Calculated properties

| Formula | Symmetry | System | Functional | CBM effective mass [m_0] |
|---|---|---|---|---|
| SiS2 (silicon(IV) sulfide) | #122 | 6 GPa | hybrid DFT (HSE06) | 0.39 |